Computed values

Formula  Symmetry  System  Method  Remark  Result
TlInAsBr  Fmmm  (100)-plane biaxial strain: +2%, cell clamped out of plane  PBEsol  -  density of states at the Fermi level 0.180 states/eV per atom; energy relative to the unstrained cell 2.400 meV/atom; mean in-plane stress, positive in tension 0.901 GPa
VCo2  P-3m1  -  revTPSS  -  density of states at the Fermi level 1.444 states/eV per atom; mean Fermi velocity 2.509 10⁵ m/s; spin polarisation near the Fermi level -32.80 %; largest spin moment on one atom 1.043 μB
rhenium ditelluride  P-3m1  -  PBEsol  -  density of states at the Fermi level 0.575 states/eV per atom; mean Fermi velocity 3.627 10⁵ m/s; spin polarisation near the Fermi level 87.70 %; largest spin moment on one atom 0.929 μB
VNiCu  Imm2  -1.5% [001] uniaxial strain  r2SCAN  doubtful: the k-mesh, or the interpolation on it, may be too coarse  density of states at the Fermi level 0.613 states/eV per atom